Ra₄Mg₄Sb₃PH₄ (space group P3m1, #156) was studied in r2SCAN+rVV10, where its CBM effective mass equals 0.40 m0.
Within MACE-MPA-0 (machine-learned potential), La₃GaO (space group C2/m, #12) is found to have a formation energy per atom of -1.38 eV/atom.
Ba₂WO₅ (space group Pnma, #62) was studied in r2SCAN+D3(BJ)-ATM, where its formation energy per atom equals -2.99 eV/atom.
Within r2SCAN-L, Co-site Sn (SnCo) in C15 NbCo₂ (1 in 16) is found to have a density of states N(E) averaged over approximately EF ± 0.4 eV of 1.468 states/eV per atom.